Calculated properties

amorphous HfO2 with 6.7 OH per nm², reaction C11H19O2* + H* → Hthd at a full inhibitor layer of 2,2,6,6-tetramethyl-3,5-heptanedione (enol) (bound by Hthd + OH* → C11H19O2* + H2O; 1.7 per nm²), 1.19 nm² cell
functional: transition-state theory on HSE06-D3(BJ)//r2SCAN+rVV10
remark: r2SCAN+rVV10 missed its lab check on layers' densities and losses; one patch of a glass that a learned potential made
Arrhenius E<sub>a</sub> of the forward reaction at 250 °C: 1.27 eV
250 °C rate constant in the forward direction, as log10(k/s⁻¹): 0.7
base-10 logarithm of the reverse rate coefficient in s⁻¹ at 250 °C: 10.7
E<sub>a</sub> for desorption of the gaseous product (Arrhenius, 250 °C): 0.80 eV
decadic logarithm of the rate constant for release of the gaseous product from the surface in s⁻¹ at 250 °C: 10.9